First-principles data

DFT-HSE06 run on rutile tin(IV) oxide, Mn_Sn defect, charge +1, spin 2, about C2v symmetry, nucleus: Sn with 6 O at 2.05 to 2.11 Å, 3.59 Å from the atom with the most spin, mean of 2 alike (remark: the isotropic part lacks core polarization) finished: a_iso(¹¹⁹Sn) = -15.8 MHz, anisotropic part (A∥ − a)/2 of the ¹¹⁹Sn hyperfine interaction = -0.95 MHz